{"compound": "the gas-phase reaction BMe2(NHiPr) → BMe2 + NHiPr", "method": "a collision-limit estimate on ωB97M(2)//PBE0-D3(BJ)", "remark": "not checked against measurements", "log10(k∞,max/s⁻¹) at 200 °C": -40.7, "log10(k∞,max/s⁻¹) at 300 °C": -29.9, "log10(k∞,max/s⁻¹) at 400 °C": -22.4}
{"compound": "Al2Lu", "space_group": "No. 227", "system": "complex of one Al atom on an Lu site and one Lu vacancy", "method": "PBEsol", "remark": "the same calculation in r2SCAN missed its lab check on diffusion in compounds", "E_f,eff (300 °C, stoichiometric composition) [eV]": 3.59}
{"compound": "amorphous-phase InGaZnO4", "system": "O atom (neighbours Ga at 1.88 Å (which has 5 O), Zn at 2.10 Å (5 O), In at 2.14 Å (5 O), In at 2.35 Å (5 O); 2.62 Å from the defect) at an O vacancy (charge 0; the missing O was bonded to 3 In and 1 Zn; nearest metals Zn at 1.6 Å, In at 2.0 Å, In at 2.3 Å, In at 2.5 Å and Zn at 3.0 Å)", "method": "HSE06 ΔSCF on r2SCAN geometries", "remark": "not checked against measurements; a learned potential made the glass", "ΔEB(O 1s) with respect to the pristine-film O average [eV]": -0.06}
{"compound": "NbC", "space_group": "No. 225", "system": "cleavage fracture on (110) planes, separated between two adjacent mixed Nb–C layers, originally 1.58 Å apart", "method": "r2SCAN", "remark": "r2SCAN probably overstates the clean faces' magnetism", "maximum local magnetic moment at large rigid separation [μB]": 0.15}
{"compound": "α-Al2O3 (0001) (hydroxylated, bridging OH: 15.3 nm⁻²)", "system": "Cl atom (in Cl5Si2; bonded to Si; accepting an H bond from O; Cl-Si 2.19 Å; one of 3 alike) of the adsorbed product of the step O-H* + Si2Cl6 → O-Si(SiCl3)Cl2* + HCl (SiCl3 = trichlorosilyl), areal coverage of 0.73 per square nanometer", "method": "r2SCAN on r2SCAN+rVV10 geometries", "remark": "the product may have lower forms", "Cl Bader charge (ground state) [e]": -0.75, "QTAIM charge of Cl in the presence of the core hole, including the hole's charge [e]": -0.01, "increase in the adsorbate's Bader electron population with the core hole (an overestimate of the charge transfer)": 0.15, "initial-state Cl 2p3/2 CLS range over like atoms (max − min) [eV]": 0.50}
{"compound": "TiAl", "space_group": "No. 123", "system": "free-standing wire, 0.47 nm across and running along [110],, indices of the four-atom cell, 3 atoms per repeat, as Al2Ti, 300 K, current along the wire", "method": "r2SCAN", "remark": "not checked against measurements; the relaxation wasn't fully converged; magnetic here, unlike the bulk, perhaps spuriously; another spin state competes", "ballistic conductance Gb with EF shifted by -0.2 eV [G₀]": 2.49, "ballistic conductance Gb with EF shifted by -0.1 eV [G₀]": 2.49, "ballistic conductance Gb with EF shifted by +0.1 eV [G₀]": 2.06, "ballistic conductance Gb with EF shifted by +0.2 eV [G₀]": 2.64}
{"compound": "Σ7 (111) twist grain boundary in fcc Ir", "method": "PBEsol", "remark": "the same calculation in r2SCAN missed its lab check", "EGB [J m⁻²]": 0.942}
{"compound": "the aqueous oxidation of the Si-H bond of SiH(GeH3)2-H (a cluster model of SiGe) by H2O2", "system": "3 further explicit waters, etchant at 1 mol/L, multistep oxidation", "method": "ωB97M-V/SMD//B3LYP-D4", "remark": "this method missed its lab check", "Gibbs free energy of the reactant complex relative to the separated reactants at 25 °C [kJ mol⁻¹]": 27.1, "free energy ΔG of the reaction intermediate referenced to infinitely separated reactants (adduct, 25 °C) [kJ mol⁻¹]": 107.3, "Gibbs energy at 25 °C of the 2nd TS (forming bond H–O, breaking bonds Si–H and O–O) minus that of the separated reactants [kJ mol⁻¹]": 145.5, "Gibbs energy ΔG of the post-reactive complex relative to the reactants at infinite separation (25 °C) [kJ mol⁻¹]": -390.2}
{"compound": "reaction Al(CH3CH(CH2)CH3)(CH2CHCH2)* → Al(CH3CH(CH2)CH3)* + CH2CHCH2* on Al/Ni-terminated NiAl(110)", "method": "RPBE//rev-vdW-DF2", "remark": "this method puts whole depositions too far uphill", "energy of reaction with all species adsorbed separately [eV]": 0.01}
{"compound": "Si-terminated bare CoSi2(111) surface (outermost trilayer Si-Co-Si)", "system": "C atom (bonded to 3 H and C; one of 2 alike) of intact adsorbed HNEt2, areal coverage of 0.91 per square nanometer", "method": "RPBE ΔSCF on r2SCAN+rVV10 geometries", "remark": "not checked against measurements; the hole is probably overscreened in this small cell", "core-level C 1s binding-energy shift (relative to C bonded to 3 H and C in gaseous HNEt2, after adding the adsorbate-free surface's work function) [eV]": -0.07}
{"compound": "CF adsorbed on Ru(0001), with a full layer of H in fcc hollows", "system": "coverage 0.99 per nm², intact", "method": "r2SCAN+rVV10", "remark": "at best metastable, as a reacted form is lower in r2SCAN+rVV10; a bond of the surface opens", "E_def,surf [eV]": 1.07, "deformation energy of the adsorbate [eV]": 0.04, "adsorbate-surface interaction energy E_int at the adsorbed geometry [eV]": -5.30, "non-local van der Waals contribution to the adsorption energy [eV]": -0.18, "zero-point energy change upon adsorption (ΔZPE) [eV]": 0.10, "maximum harmonic frequency of the adsorbate [cm^-1]": 1205}
{"compound": "TiN", "space_group": "Fm-3m", "system": "(331) surface, unreconstructed, vicinal to N-ended (111), second lowest-energy edge termination in PBEsol at midway chemical potentials, whose least coordinated atom is N with 2 neighbours, with 0.33 more N atoms per period than the crystal and its terraces would have", "method": "RPBE on rescaled PBEsol geometries", "remark": "not checked against measurements", "E_vac − EF [eV]": 7.3, "expt.": "TiN (Fm-3m): work function 3.74 eV"}
{"compound": "interstitial O in a Ti3AlC(001)/a-HfO2/Ti3AlC(001) stack", "system": "distance to the outermost electrode plane 1.8 Å, interface 2, sheet density 7.2×10¹³ cm⁻²", "method": "LAK", "remark": "one site in one model; only its sign was checked against measurements", "ΔΦe, positive for increasing effective work function [eV]": 0.10}
{"compound": "gas-phase reaction TeMeEt → TeMe + Et", "method": "r2SCAN-D4//PBE0-D3(BJ)", "remark": "spin-orbit coupling is treated only roughly", "BDE at 298 K [kJ mol⁻¹]": 189.8}
{"compound": "IrAl", "space_group": "Pm-3m", "system": "free-standing 0.64 nm thick (110) film, 3 atomic layers, with 7.9 N atoms/nm² adsorbed in an ordered layer on the top face", "method": "RPBE on rescaled r2SCAN geometries", "electronic density of states D(EF) per atom of the conducting material [states/(eV atom)]": 0.749}
{"compound": "a-SiO2 (4.1 OH/nm²)", "system": "reaction W(CO)6 → W(CO)5* + CO at a full inhibitor layer of (dimethylamino)trimethylsilane (bound by SiMe3(NMe2) + H* → SiC3H9* + C2H7N; 2.8 per nm²), less one molecule per cell,, 1.45 nm² surface unit cell", "method": "r2SCAN+rVV10", "remark": "one patch of a glass that a learned potential made; the slab has a lower form", "length of the reacting W–O bond in the transition-state structure [Å]": 3.03, "length of the reacting W–C bond in the transition-state structure [Å]": 3.14}
{"compound": "a-HfO2 (6.7 OH/nm²)", "system": "reaction Ru(tmm)(CO)3 → Ru(tmm)(CO)2* + CO (Ru(tmm)(CO)3 = tricarbonyl(trimethylenemethane)ruthenium) at a full inhibitor layer of (dimethylamino)trimethylsilane (bound by SiMe3(NMe2) + H* → SiC3H9* + C2H7N; 2.5 per nm²), 1.19 nm² supercell, gas pressure 10 Pa", "method": "transition-state theory on ωB97M-V//r2SCAN+rVV10", "remark": "not checked against measurements; a higher saddle may lie on the way; an unconfirmed saddle; one patch of a glass that a learned potential made; with estimated vibrations", "Arrhenius Ea of the reaction from the adsorbed state at 250 °C [eV]": 2.94, "log10 of the rate constant from the adsorbed state in s⁻¹ at 250 °C": -15.1, "lg(k_rev/s⁻¹), T = 250 °C": 4.1, "log10 of the reactive sticking coefficient at 250 °C": -25.9}
{"compound": "NH3* → NH2* + H* on Mo(110) precovered with 12.5 CO/nm²", "system": "1.12 nm² surface supercell", "method": "harmonic transition-state theory on r2SCAN+rVV10//rev-vdW-DF2", "remark": "the same calculation in rev-vdW-DF2 missed its lab check on clean surfaces' barriers; any barrier to entering the layer is left out", "log10 of the reactive uptake coefficient at 300 °C, excluding site blocking by the layer": -1.2}
{"compound": "Rh_4 cluster adsorbed on Cu(100)", "system": "lowest in energy among the flat-lying isomers", "method": "r2SCAN+rVV10", "r_min(Rh-Rh) within the cluster [Å]": 2.48, "min. distance to a surface copper atom [Å]": 2.51, "net atomic charge summed over the cluster, Bader method [e]": -0.62, "net spin magnetization of the cluster by Hirshfeld partitioning [μB]": 4.0, "E_adh (vs. isolated cluster at its as-adsorbed geometry, positive if bound) [eV]": 10.55}
{"compound": "dissociative electron attachment to gas-phase CHF2OCH3 producing CHF2⁻ and OCH3", "system": "parent molecule: difluoromethyl methyl ether", "method": "PBE0-D3(BJ)//ωB97X-D3(BJ)", "remark": "not checked against measurements", "thermodynamic threshold (T = 0 K) [eV]": 3.59}
{"compound": "otherwise clean Si(001)-2×1", "system": "reaction SbH* → Sb* + H* (decomposition of an adsorbed fragment; the group's H moves to a surface Si atom that is two bonds from its site) bridging the two atoms of one dimer (Si and Si), 2.36 nm² cell", "method": "transition-state theory on rev-vdW-DF2//r2SCAN+rVV10", "remark": "r2SCAN+rVV10 missed its lab check on barriers", "log10 of the rate coefficient for crossing the barrier, in s⁻¹, at 400 °C": 10.3, "log10 of the rate coefficient for crossing the barrier, in s⁻¹, at 600 °C": 10.9, "log10 of the rate coefficient for crossing the barrier, in s⁻¹, at 800 °C": 11.2, "log10 of the rate coefficient for crossing the barrier, in s⁻¹, at 1000 °C": 11.5}
{"compound": "2H-MoSe2", "space_group": "No. 194", "system": "Na-for-Mo substitution, μi = μi(pure element) for every species", "method": "rev-vdW-DF2 with HSE06 band edges", "remark": "not checked against measurements", "formation energy with the Fermi level at midgap [eV]": 4.35, "energetically most favorable charge state, Fermi level halfway between VBM and CBM [e]": -1}
{"compound": "Si-N bond scission by aqueous H3PO4 in Si(NHSiH3)2(OH)-NHSiH3 (a model cluster for Si3N4)", "system": "1 M etchant, 3 more waters treated explicitly, associative channel", "method": "ωB97M-V/SMD//B3LYP-D4", "remark": "this method missed its lab check; the change with temperature is unreliable; the vibrations don't confirm a saddle; ωB97M-V's Si-N barriers are far below those from measured etch rates", "maximum Gibbs energy rise from the reactants or any minimum to a later transition state at 80 °C [kJ mol⁻¹]": 55.5, "log10 of the pseudo-first-order Eyring rate constant per bond in s⁻¹ at 80 °C and 1 mol/L etchant": 4.7, "maximum Gibbs energy rise from the reactants or any minimum to a later transition state at 160 °C [kJ mol⁻¹]": 73.5, "log10 of the pseudo-first-order Eyring rate constant per bond in s⁻¹ at 160 °C and 1 mol/L etchant": 4.1}
{"compound": "gaseous NiFCl", "system": "name: chlorofluoronickel", "method": "PBE0-D3(BJ)//ωB97X-D3(BJ)", "remark": "not checked against measurements", "VIE [eV]": 11.51, "vertical electron affinity (VEA) [eV]": 2.43, "adiabatic electron affinity EA_ad [eV]": 2.49, "first VDE of the corresponding monoanion [eV]": 2.68}
{"compound": "N DB with three Ga back bonds near the Al2SiO5/(0001) GaN interface", "system": "1.1 Å into the GaN from interface 2, the N face, (000-1), of GaN against Al2SiO5, total charge +1, reaction: among the atoms of N-H + H on an anion, a step that breaks N-H, Al-O, O-H, O-Al, Al-O and Al-O and forms N-H, Al-O, O-Al, Al-O, O-Al and O-H", "method": "HISS", "remark": "one path at one site in one model; an end point may not be fully relaxed; not checked against measurements", "final-state energy minus the summed energies of the lone neutral dangling bond, gas-phase H2 and a hole at the GaN valence band edge [eV]": -5.91}
{"compound": "the gas-phase ion-pair formation e⁻ + SnCl2(NH3) → SnCl2⁻ + NH3⁺ + e⁻", "method": "B2GP-PLYP-D3(BJ)//ωB97X-D3(BJ)", "remark": "not checked against measurements", "thermodynamic threshold (T = 0 K) [eV]": 9.38}
{"compound": "gas-phase dissociative electron attachment e⁻ + Si(OH)(OMe)3 → Si(OMe)3 + OH⁻", "method": "r2SCAN-D4//ωB97X-D3(BJ)", "remark": "not checked against measurements", "thermodynamic threshold (T = 0 K) [eV]": 4.01}
{"compound": "the aqueous cleavage of the W-O bond of WO2(OH)-OWO2OH (a cluster model of WO3) by H2SO4", "system": "3 further explicit waters, etchant at 1 mol/L, its parts already together, a path on which the metal first binds the new group", "method": "ωB97M-V/SMD//B3LYP-D4", "remark": "this method missed its lab check; a lower path may exist; the metal has fewer neighbors than in many solids, so may react far more easily than its film; the metal may hold too few waters; ωB97M-V's barriers on metals are below measured ones; forms with a further bridge, which can be much lower, were left out", "maximum Gibbs energy rise from the reactants or any minimum to a later transition state at 25 °C [kJ mol⁻¹]": 50.0, "per-bond log10 TST rate (rate in s⁻¹) for 1 M preassociated etchant at T = 25 °C": 4.0}
{"compound": "bare (111)-oriented Cu2O surface", "system": "ordered monolayer of the carboxylic acid C5H10O2 (R-COOH → RCOO* + H*, R = butyl, H* on a surface anion), 4.84 molecules/nm², 3 per cell", "method": "optB88-vdW on rev-vdW-DF2 geometries", "remark": "not checked against measurements; a non-stoichiometric surface may be more stable; not every molecule is bonded to the surface; protons moved, so the layer isn't quite the equation's product; includes a rearrangement of the surface", "monolayer formation energy per molecule from the uncoated substrate and the vapor (negative values favorable) [eV]": -1.79}
{"compound": "Mo((CH3)3CN)(N(CH3)2) adsorbed on Si-terminated hexagonal MoSi2(10-11)", "method": "rev-vdW-DF2", "length of the longest Mo-N bond within the adsorbed species [Å]": 2.24, "length of the longest C-N bond within the adsorbed species [Å]": 1.52}
{"compound": "gas-phase ion-pair formation e⁻ + ZnEt(iBu) → ZnEt⁻ + iBu⁺ (rearranged) + e⁻", "method": "r2SCAN-D4//ωB97X-D3(BJ)", "remark": "not checked against measurements", "thermodynamic threshold (T = 0 K) [eV]": 8.48}
{"compound": "ytterbium-doped tetragonal HfO2 (space group P42/nmc) with Yb on 6.25% of its cation sites and compensating vacancies on 1.56% of its O sites", "system": "zero stress, one Hf30Yb2O63 special quasirandom structure (SQS)", "method": "r2SCAN+rVV10", "remark": "not checked against measurements", "isotropic aggregate bulk modulus, (KV + KR)/2 [GPa]": 205, "GH [GPa]": 67}